Computed values

Within HISS+SOC, Li5Pd in P-62m (remark: without LO-TO splitting) is found to have a highest Γ-point phonon frequency of 417 cm^-1. Within DFT (r2SCAN), tetragonal CsIn4Br5 in No. 87 (remark: without LO-TO splitting) is found to have a highest Γ-point phonon frequency of 123 cm^-1. L12 Ni3Al was studied in DFT (LDA) (remark: without LO-TO splitting), where its highest Γ-point phonon frequency equals 354 cm^-1. tetragonal RbIF in No. 139 was studied in PET-MAD-S 1.6 (machine-learned potential) (remark: without LO-TO splitting), where its highest Γ-point phonon frequency equals 280 cm^-1. Within SevenNet-l3i5 (machine-learned potential), cubic CrS2 in No. 205 (remark: without LO-TO splitting) is found to have a highest Γ-point phonon frequency of 303 cm^-1. Within DFT (r2SCAN), white tin (Sn) (uniaxial strain ∥ [100]: +1.5%) (remark: without LO-TO splitting) is found to have a highest Γ-point phonon frequency of 123 cm^-1. In the lab, unstrained Sn (β-Sn, I41/amd) shows a highest zone-centre phonon of 132.5 cm⁻¹ (Γ5 mode, neutron scattering). ScNbO4 in F-43m (on the lattice of AlNbO4) was studied in r2SCAN+D3(BJ)-ATM (remark: without LO-TO splitting), where its highest Γ-point phonon frequency equals 1244 cm^-1. cubic Ti3Cu in No. 223 was studied in DFT (LDA) (remark: without LO-TO splitting), where its highest Γ-point phonon frequency equals 300 cm^-1.